crystal  symmetry  functional  result
HgAs$_{2}$  P$\bar{3}$m1  r²SCAN+rVV10  shortest As–As distance 2.47 Å; shortest Hg–Hg distance 3.55 Å
Pt$_{2}$Ca$_{2}$Sr  P4/mbm  r2SCAN meta-GGA  formation energy per atom -0.8 eV/atom
MoTiGe$_{4}$  Cmmm  r2SCAN meta-GGA  Im ε$_{inter}$ at ħω = 3 eV 23; Im ε$_{inter}$ at ħω = 5 eV 15
Pb2GdAl3O8  Pn-3m  r2SCAN meta-GGA  average partial charge on lead by Bader partitioning 1.35 e; average partial charge on gadolinium by Bader partitioning 2.22 e; average partial charge on aluminum by Bader partitioning 2.57 e; average partial charge on oxygen by Bader partitioning -1.58 e